DFT results

At the RPBE level, Cl substituting for Si at the Σ9 (221)[1-10] symmetric tilt grain boundary in fluorite CoSi2 (Γ = 1/1.27 atoms/nm²) (remark: not checked against measurements) shows a ΔE$_{seg}$ for the lowest-energy segregation site, bulk CoSi$_2$ substitutional reference (negative = attractive) of -0.90 eV.